DFT results

Task: estimate the r2SCAN result for orthorhombic AlOsO4 [Cmmm, no. 65].
Answer: density 7.88 g/cm³, cohesive energy 5.83 eV/atom and states at Fermi level 0.08 per eV per atom

Task: estimate the HSE06 result for monoclinic LiTaOF4 [C2/m, no. 12].
Answer: calculated band gap 6.2 eV

Task: estimate the optB86b-vdW result for monoclinic PdPtI4 [C2/c, no. 15].
Answer: density 7.08 g/cm³ and energy above competing phases 37 meV/atom

Task: estimate the r²SCAN+rVV10 result for tetragonal KBe4As3 [P4/mmm, no. 123].
Answer: volume 17 Å³/atom